First-principles data

According to PBEsol, neutral Ti$_{\mathrm{Cu}}$ in tetragonal TiMoCu (space group #129) (24-site supercell, all Δμ = 0 relative to the elemental phases) has an E$_{f}$ of 1.18 eV.

At the PBEsol level, rhombohedral NaInSe$_{2}$ (space group #166) shows an electron band mass of 0.34 m0.

At the r2SCAN+rVV10 level, a 2D sheet of monoclinic NbW$_{2}$S$_{4}$Te$_{2}$ (space group #8) (layer count 1) shows a cleavage energy E$_{cl}$ of 0.40 J m⁻².

At the r2SCAN level, orthorhombic Fe$_{2}$Co$_{3}$PtNi$_{2}$ (space group #65) shows a bulk elastic modulus of 205 GPa.

According to TPSS, Mg7In (space group P-6m2) has a ΔH$_{f}$ of -0.03 eV atom⁻¹.

According to PBEsol, the (110) surface plane of tetragonal Ti$_{4}$RuAg (space group #123) (slab thickness = 4.2 Å) has a calculated band gap E$_{g}$ of 0.00 eV.

At the PBEsol level, monoclinic Hf$_{7}$CrZn$_{4}$N$_{4}$ (space group #8) shows a volume of 14.6 Å^3/atom.

According to TASK, a (001) film of CeTeCl (about 8 Å thick, with Se for the outermost Te) has an E$_{vac}$ − E$_{F}$ of 4.85 eV.

At the BEEF-vdW level, orthorhombic Sr$_{5}$Tl$_{3}$ (space group #69) shows an average DOS within approximately ±0.4 eV of the Fermi level of 1.125 states/eV per atom.

According to LDA, monoclinic SrCa$_{3}$Pd$_{2}$Ni$_{2}$As$_{8}$ (space group #8) (remark: doubtful: it includes the strain energy of another functional's geometry) has a ΔH$_{f}$ of -0.74 eV atom⁻¹.

At the AM05+U level, orthorhombic CaEuFe$_{4}$Si$_{4}$ (space group #65) shows a net spin moment of 0.88 μB per atom.

At the HSE06 level, tetragonal Mg$_{2}$Sc$_{2}$Co (space group #139) shows a calculated band gap E$_{g}$ of 0.00 eV.

At the PET-MAD-S 1.6 (machine-learned potential) level, monoclinic Cu$_{2}$ZnGeTe$_{3}$Se (space group #8) shows a bulk elastic modulus of 54 GPa.

According to HISS, Mn substituting for Cu in stannite Cu2HgSnSe4 (space group I-42m) (1 in 8) (remark: doubtful: the moment doesn't fit the electron count, so bands are partly filled on this k-mesh) has a calculated largest spacing between adjacent energy levels near the Fermi level of 0.665 eV, a calculated gap between the highest occupied and lowest unoccupied levels of 0.000 eV, a cell spin magnetic moment of 4.999 μ_B and a largest local spin magnetic moment μ$_{spin}$ of 4.590 μ_B. In the lab, undoped Cu2HgSnSe4 (stannite, I-42m) shows a band gap of 0.17 eV (300 K, direct).

According to PET-OMat-S (machine-learned potential), Y$_{\mathrm{Ta}}$ in trigonal Hf$_{2}$TaS$_{4}$Se$_{2}$ (space group #156) (1 of 4 replaced) (remark: doubtful: it includes the strain energy of another functional's geometry) has a ΔE$_{sub}$ of -2.37 eV.

At the HSE06 level, a neutral N interstitial in Sc3ZnO (space group P63/m) (30-atom cell, from the pure elements) (remark: doubtful: it includes the strain energy of another functional's geometry) shows an E$_{f}$ of -2.35 eV.